First-principles data

Q: What does r2SCAN+U+rVV10 give for FeCrO2Br2 in Pmm2?
A: The magnetisation μ0M is 0.33 T.

Q: What does DFT (r2SCAN) give for rhombohedral NbMo₂Fe₉ in No. 166?
A: The magnetisation μ0M is 1.59 T and the DOS spin polarization at EF is 19 %.